Simulation summary

Formula	Case	Functional	Remark	Average Br–In ICOHP of added Br bonded to 2 In [eV]	ICOBI bond index of the Br–In bonds, averaged over added Br with In coordination number 2
initially bare bixbyite In2O3(111), after replacing 1.7 O per nm² by 2 Br each	1.78 nm² cell	r2SCAN+rVV10	from a provisional projection	-2.91	0.43